1. cubic BAs in F4̄3m, H_As, neutral, H relaxed off the site: r2SCAN meta-GGA H displacement from the ideal lattice site 1.00 Å
2. zincblende GaSb, H_Sb, charge -2, H relaxed off the site, like an interstitial beside a vacancy: r2SCAN meta-GGA H displacement from the ideal lattice site 1.29 Å